Calculated properties

Si(100)-(2×1) slab with one OH at the same end of every dimer in a row and one H at the opposite end, surface Si atom (bonded to O and 2 Si, and to O of the adsorbate; 1.4 Å below the adsorbate-free surface's top heavy atom) beside reacted butanal (inserted into a surface Si-Si bond), θ = 0.85 nm⁻²
functional: PBEsol ΔSCF on r2SCAN+rVV10 geometries
remark: other products may be lower
core-level Si 2p3/2 binding energy (from the vacuum level of the adsorbate-free surface, calibrated to one measured line): 105.14 eV
core-level Si 2p3/2 binding-energy shift (relative to the substrate's own line): 1.43 eV